PBEsol run on chromium(III) phosphide (CrP) [Cmcm] finished: frequency of the lowest Γ-point optical mode (negative values denote imaginary frequencies) = 145.7 1/cm